Simulation summary

| compound | symmetry | case | theory | remark | A_dip(¹⁸¹Ta) (A∥ = A_iso + 2A_dip) [MHz] |
|---|---|---|---|---|---|
| monoclinic ZrO2 | P2_1/c | Sc_{Zr}–Ta_{Zr} center, charge +1, spin 1/2, about C1 symmetry, nucleus: Ta with 7 O at 1.94 to 2.22 Å, part of the defect, 4.83 Å from the atom with the most spin | r2SCAN on HSE06 geometries | transition-metal guests' couplings missed their lab check; the isotropic part lacks core polarization; in a test radical the isotropic part was over 25% off the all-electron value | 0.04 |
| HfO2 | Pca2_1 | Al_{Hf}–Ta_{Hf} center, charge -1, spin 1/2, about C1 symmetry, nucleus: Ta with 7 O at 1.97 to 2.33 Å, part of the defect and with the most spin | r2SCAN on HSE06 geometries | transition-metal guests' couplings missed their lab check; the electron may be partly the host's own; the orbital term is left out, and may be large; the isotropic part lacks core polarization; in a test radical the isotropic part was over 25% off the all-electron value | -65.2 |
| HfZrO4 | Pc | La_{Hf}–Ta_{Hf} center, polar orthorhombic phase, Hf and Zr in alternate (001) planes, charge +1, spin 1/2, about C1 symmetry, nucleus: Ta with 7 O at 1.87 to 2.27 Å, part of the defect, 3.75 Å from the atom with the most spin | hybrid DFT (HSE06) | transition-metal guests' couplings missed their lab check; a lower, rearranged state exists; the isotropic part lacks core polarization; in a test radical the isotropic part was over 25% off the all-electron value | -0.12 |
| alpha-Al2O3 | R-3c | Ta on Al's site, charge -1, spin 3/2, about C3 symmetry, nucleus: Ta with 6 O at 2.11 to 2.16 Å, part of the defect and with the most spin | PBEsol on HSE06 geometries | transition-metal guests' couplings missed their lab check; the orbital term is left out, and may be large; the isotropic part lacks core polarization | 0.33 |